First-principles data

According to DFT-HSE06, monoclinic ordered K0.5Rb1.5TeBr4I2 (#6) has an alloy formation enthalpy from the C2/m parent compounds K2TeBr4I2 and Rb2TeBr4I2 of 0.761 meV/atom.
According to DFT-r2SCAN, monoclinic KRbTeBr4I2 (#8) has an alloy formation enthalpy from the C2/m parent compounds K2TeBr4I2 and Rb2TeBr4I2 of 1.306 meV/atom.